Calculated properties

Task: estimate the r²SCAN+rVV10 result for a 2-atom Cu cluster adsorbed on H-passivated Si(100)-2×1, one H bonded to every dimer atom (lowest-energy structure lying parallel to the surface).
Answer: smallest Cu-Cu separation within the cluster 2.28 Å, d_min to surface H 1.76 Å, overall charge state of the cluster from Bader charge analysis -0.05 e, cluster-projected net spin moment, Hirshfeld scheme 0.0 Bohr magnetons and adhesion energy from a single-point free-cluster reference at the supported geometry (positive if bound) 2.88 eV

Task: estimate the r2SCAN meta-GGA result for an O atom (bonded to 1 In, 1 Ga and 2 Zn; to 2 In, 1 Ga and 1 Zn without the defect; 3.93 Å from the defect) at an O vacancy holding one H (charge +1; as H on metal; the missing O was bonded to 3 In; nearest metals In at 2.0 Å, In at 2.1 Å, In at 2.3 Å, Zn at 3.1 Å and In at 3.1 Å) in InGaZnO4 in the amorphous phase (remark: such values missed their lab check; a learned potential made the glass).
Answer: NQCC C_Q for ¹⁷O -3.88 MHz and EFG asymmetry parameter η 0.52

Task: estimate the RPBE ΔSCF on r²SCAN+rVV10 geometries result for a surface Al atom (bonded to 8 Ni and 5 Al, and to C of the adsorbate; 2.0 Å below the adsorbate-free surface's top heavy atom) beside reacted CF (split into C (on Al and Ni) and F (on Al)) on clean NiAl(110) surface (coverage 1.08 × 10¹⁴ cm⁻²) (remark: its lab check passed, but had no case like this; its calibration, in a metal, may not carry over; other products may be lower).
Answer: Al 2p3/2 XPS peak position on a Fermi-referenced binding-energy scale calibrated with one measured line 72.68 eV

Q: What does one-shot HSE06 on r²SCAN+rVV10 orbitals and geometries give for a free-standing (111) film of 2 cation layers cut from cubic (fluorite, Fm-3m) CeO2 (bare) (remark: not checked against measurements)?
A: The surface formation energy (mean of both faces) is 0.80 J/m^2 and the energy relative to the bulk cubic (fluorite, Fm-3m) phase is 637.7 meV per cation.

Task: estimate the harmonic transition-state theory on r²SCAN+rVV10//rev-vdW-DF2 result for the reaction NbCp(CO)4* → NbCp(CO)3* + CO* on Si-terminated NbSi2(10-12) (remark: the same calculation in rev-vdW-DF2 missed its lab check on barriers; the surface itself rearranges).
Answer: log10 of the reverse reaction rate per site in s⁻¹ at unit coverages and 300 °C -3.4

Task: estimate the LAK + Landauer transport result for the asymmetric Σ3 [1-10] tilt grain boundary with (331)/(5 5 11) boundary planes in fcc Rh (remark: the same calculation in r2SCAN missed its lab check).
Answer: resistance–area product (RA) 0.184 fΩ m², ⟨R⟩ for electrons impinging from the (331) grain 29.4 %, ⟨R⟩ for electrons impinging from the (5 5 11) grain 30.5 % and areal Landauer conductance 1.632 ×10¹⁵ S/m²

Task: estimate the DFT (PBEsol) result for C atoms dispersed at random in the lattice interstices of copper in Fm-3m (defect-to-lattice-site ratio 5.8:100).
Answer: shortest C–C distance 2.78 Å, shortest C–Cu distance 1.87 Å and shortest Cu–Cu distance 2.44 Å

Q: What does r2SCAN meta-GGA give for molybdenum in Im-3m (under uniaxial compression along [110], all other stress components relaxed)?
A: The small-strain Young's modulus is 295 GPa.

Q: What does r²SCAN+rVV10 give for the reaction Mo(cht)(CO)3 → Mo(cht)(CO)2* + CO* (Mo(cht)(CO)3 = tricarbonyl(cycloheptatriene)molybdenum) on clean (001) surface of C54-type TiSi2 (surface cell area 1.57 nm²) (remark: a structure isn't fully relaxed; other bonds change too; the slab has a lower form)?
A: The dTS(Mo–C) of the bond cleaved in the reaction is 2.23 Å and the TS imaginary frequency (lower bound) is 324 cm⁻¹.

Q: What does r²SCAN-D4//ωB97X-D3(BJ) give for the vapor-phase conversion of RhCl(CO)2 into Rh(SiH2Cl)Cl2(CO)2 via SiH2Cl2 oxidative addition (remark: the same calculation in ωB97M-V missed its lab check on activation energies)?
A: The ΔH‡(298 K) relative to separated reactants on the singlet surface is -33.7 kJ mol⁻¹.

Q: What does PBE0-D3(BJ)/SMD//B3LYP-D4 give for the aqueous oxidation of the Si-H bond of SiH2(GeH3)-H (a cluster model of SiGe) by peracetic acid (3 further explicit waters, etchant at 1 mol/L, an alternative to the lowest path found, one-step oxidation) (remark: this method missed its lab check)?
A: The Gibbs free energy barrier at 25 °C (largest rise from the reactants or any preceding minimum) is 117.6 kJ mol⁻¹.

Task: estimate the ωB97M-V/SMD//B3LYP-D4 result for the first transition state in the aqueous cleavage of the Si-H bond of Si(SiH3)3-H (a cluster model of silicon) by water (helped by HF) (3 further explicit waters, etchant at 1 mol/L, associative path; at this point: Si-O forms and 2 H transfers).
Answer: Wiberg bond order between the central Si and the leaving H 0.38, IAO-derived charge of the silicon center 0.34 e, partial charge on the leaving hydrogen from intrinsic atomic orbital analysis -0.32 e and Si-O Wiberg bond order (forming bond) 0.47

Q: What does ωB97M-V//ωB97X-D3(BJ) give for gaseous GaMe(CH2Ph) (name: (benzyl)(methyl)gallium) (remark: not checked against measurements)?
A: The adiabatic electron affinity EA_ad is 1.36 eV.

Q: What does harmonic transition-state theory on RPBE//rev-vdW-DF2 give for the reaction dmap* → CH3N(CH3)CH2C(CH3)O* + H* on Ni(111) (dmap: 1-dimethylamino-2-propoxide)?
A: The lg(k_fwd/s⁻¹) at 200 °C is 4.1, the lg(k_fwd/s⁻¹) at 300 °C is 5.7, the lg(k_fwd/s⁻¹) at 400 °C is 6.8 and the log10 of the reverse reaction rate per site in s⁻¹ at unit coverages and 300 °C is 7.8.

Q: What does r²SCAN+rVV10 give for a free-standing (001) film of 6 cation layers cut from monoclinic (P21/c) HfO2 (with 1 × (O replaced by NH) on each face per 26 Å² cell) (remark: not checked against measurements)?
A: The average cation Bader charge in cation layer 1 from the surface (averaged over both surfaces) is 2.55 e, the average cation Bader charge in cation layer 2 from the surface (averaged over both surfaces) is 2.65 e and the average cation Bader charge in cation layer 3 from the surface (averaged over both surfaces) is 2.65 e.

Q: What does HSE06 + Boltzmann transport with a constant relaxation time give for Mg4Ir7As6 in Im-3m (r2SCAN structure) (remark: the same calculation in r2SCAN missed its lab check on Hall coefficients for a constant mean free path)?
A: The ordinary Hall coefficient for ωcτ ≪ 1 at 295 K (RH < 0 for electrons) is 8.59 ×10⁻¹⁰ m³/C.

Task: estimate the HSE06-D3(BJ)//r²SCAN+rVV10 with a ωB97M-V cluster correction result for the reaction Ge2H6(g) → GeH3* + GeH3* (dissociative adsorption; GeH3 goes to the Si atom and GeH3 to the Ge atom) at two bonded surface atoms (bare Si and bare Ge) on otherwise H-covered Si(110) (1.25 nm² cell) (remark: r2SCAN+rVV10 missed its lab check on barriers; other bonds change too; the product isn't quite the equation's).
Answer: reverse activation energy 1.18 eV

Task: estimate the rev-vdW-DF2 result for the band of the O-H stretch of weakly hydrogen-bonded OH bonded to Si (one mode per cell) at the reacting site after the step O-H* + SiMe3(NMe2) → O-SiMe3* + HNMe2 on OH-functionalized 4H-SiC(0001) with one group per top-layer Si atom (1.0 nm² surface cell) (remark: an idealized termination; the product may have lower forms).
Answer: mean length of the bonds involved in the stretch 0.980 Å

Task: estimate the HSE06 hybrid DFT result for the Na interstitial in ordered Hf0.5Zr0.5O2 in P-1 (alloy with an ordered atomic arrangement) (remark: a lower state may be missing; the carriers may be the host's own; the host's gap may be too narrow; this method missed its lab check).
Answer: (0/+1) level relative to the valence band maximum 5.07 eV and (0/+1) level's depth below the conduction band minimum 0.37 eV

Task: estimate the r²SCAN with half a core hole result for an O atom (neighbours Ga at 1.95 Å (which has 5 O), Zn at 1.96 Å (4 O), Zn at 2.00 Å (4 O), In at 2.20 Å (5 O)) in amorphous In-Ga-Zn oxide (In:Ga:Zn = 1:3:2) (defect-free, quenched sample 3, 1 eV broadening, energy scale calibrated to ZnO's measured peak) (remark: such values missed their lab check; a learned potential made the glass).
Answer: X-ray absorption onset E_onset at the O K edge (0.25 Mb criterion) 532.35 eV, centroid energy of the O K-edge absorption spectrum between 528 and 548 eV 539.11 eV, photon energy of the 1st of 3 absorption maxima at the oxygen K edge 534.6 eV, energy of the 2nd of 3 peaks in the O K-edge XANES 537.7 eV and O K-edge absorption peak energy (3rd of 3 peaks) 540.6 eV

Q: What does r2SCAN meta-GGA give for interstitial F in amorphous In-Ga-O with an In/Ga atomic ratio of 2/1 (fluoride-type F with bonds of 2.05 Å to Ga and of 2.17 and 2.59 Å to In, defect in the -1 state) (remark: a learned potential made the glass)?
A: The highest harmonic wavenumber of the defect with the host atoms frozen is 404 cm⁻¹ and the Bader effective charge of that F is -0.81 e.

Q: What does r2SCAN meta-GGA give for a Zn atom (bonded to 3 O and 1 H; to 4 O without the defect; 2.20 Å from the defect) at an O vacancy holding two H (charge 0; as two H on metals; the missing O was bonded to 1 In, 1 Ga and 2 Zn; nearest metals Ga at 1.8 Å, Zn at 1.8 Å, Zn at 2.5 Å, In at 2.9 Å and Zn at 3.5 Å) in amorphous oxide with a metal composition of In:Ga:Zn = 1:3:6 (remark: not checked against measurements; a learned potential made the glass; includes a lasting rearrangement of the glass; with the core hole its sign may differ)?
A: The Zn 1s binding energy shift in the initial-state approximation, relative to the Zn mean in the pristine film is 0.74 eV and the defect-induced initial-state shift in the Zn 1s binding energy of the same atom is 1.11 eV.

Task: estimate the PBEsol with a finer k-mesh on r²SCAN+rVV10 geometries result for a short-circuited Al(111)/wurtzite Al0.67Sc0.33N(0001)/Al(111) capacitor (8 cation planes thick, ordered alloy with zigzag chains of the rarer cation, fcc Al strained to fit the film, abrupt single-domain model, with 1/3 N removed and 1/3 O added for each outermost cation at its top interface, at the bottom electrode) (remark: the same calculation in r2SCAN+rVV10 missed its lab check; an electrode reconstructed; a band edge may be pinned at the Fermi level; includes any change in the interface's bonding).
Answer: change in electron barrier height on polarisation reversal (pointing away from the electrode minus towards it) -0.18 eV

Task: estimate the PBEsol on HSE06 geometries result for the complex formed by substitutional Cl on the O site and an Al-site vacancy in α-aluminum(III) oxide (charge +1, spin 1/2, about C1 symmetry, nucleus: Al with 6 O at 1.80 to 1.98 Å, 1.92 Å from the atom with the most spin) (remark: the ground state is unsure; the sign means little, as η is near 1).
Answer: ²⁷Al quadrupolar coupling constant 5.63 MHz

Q: What does rev-vdW-DF2 give for adsorbed Ta(CH3)3Cl on ε-TaN(10-11) (N termination) (remark: some starts fell apart, so it may be short-lived)?
A: The nearest surface N distance from adsorbate Ta is 2.16 Å, the shortest bond from adsorbate Ta to surface Ta is 2.90 Å, the nearest surface Ta distance from adsorbate C is 2.39 Å, the nearest surface Ta distance from adsorbate H is 2.09 Å, the nearest surface Ta distance from adsorbate Cl is 2.47 Å and the d_max(Ta-C) within the adsorbate is 2.25 Å.

Q: What does r²SCAN+rVV10 give for the band of the bend of CH bonded to two C (the 6th highest in wavenumber of 6 such; one mode per cell) at the reacting site after the step O-H* + SiPh(OMe)3 → O-SiPh(OMe)2* + MeOH on amorphous SiO2 with a surface OH density of 4.1 nm⁻² (1.5 nm² surface cell) (remark: such values missed their lab check in r2SCAN+rVV10; one small patch, and a learned potential made the glass; the product may have lower forms)?
A: The harmonic frequency ω is 879 cm⁻¹ and the vibrational wavenumber in the harmonic approximation with hydrogen exchanged for deuterium is 683 cm⁻¹.

Task: estimate the collision theory for hard spheres 5 Å across result for the gas-phase ligand exchange CuCl + Zn(C2H5)2 → Cu(C2H5) + Zn(C2H5)Cl (remark: not checked against measurements; no saddle was found, and the real rate may be far lower).
Answer: upper bound on log10 k_HPL at 100 °C (k in cm³/molecule/s) -9.5, upper bound on log10 k_HPL at 200 °C (k in cm³/molecule/s) -9.5, upper bound on log10 k_HPL at 300 °C (k in cm³/molecule/s) -9.4 and upper bound on log10 k_HPL at 400 °C (k in cm³/molecule/s) -9.4

Q: What does ωB97M-V/SMD//B3LYP-D4 give for Si nitride Si-N bond cleavage by OH⁻ (Si(NHSiH3)(NH2)2-NH2 cluster, aqueous phase) (3 additional explicit water molecules, 1 M etchant, associative mechanism) (remark: this method missed its lab check; in ωB97M-V/SMD it lies below a neighboring minimum, so is no barrier from that side)?
A: The ΔG(TS3, Si–N cleavage) vs. separated reactants at 25 °C is 18.2 kJ mol⁻¹.

Task: estimate the r²SCAN+rVV10 with HSE06 band edges result for substitutional Na on the W site in 2H-tungsten(IV) selenide.
Answer: maximum stable charge state 0.00 e and lowest thermodynamically stable charge state -2 e

Q: What does RPBE at r²SCAN's lattice give for the complex formed by the H interstitial and the H interstitial in rutile titanium(IV) oxide in P4_2/mnm (charge +2, C1 symmetry, local vibrational mode: the 2nd highest of 4, mainly a stretch of O-H) (remark: the perfect host has unstable modes in r2SCAN)?
A: The harmonic frequency ω is 3399 cm⁻¹.

Task: estimate the PBEsol + Boltzmann transport with a constant mean free path result for CsCl-type ScCu (r²SCAN geometry) (remark: the same calculation in r2SCAN missed its lab check).
Answer: ordinary Hall coefficient for ωcτ ≪ 1 at 295 K (RH < 0 for electrons) 0.585 ×10⁻¹⁰ m³/C

Q: What does PBE0-D3(BJ)//ωB97X-D3(BJ) give for the gas-phase ion-pair formation e⁻ + MnH(CO)3 → Mn(CO)3⁺ + H⁻ + e⁻ (remark: not checked against measurements; a ground state's spin is unsure)?
A: The thermochemical threshold at 0 K is 8.49 eV.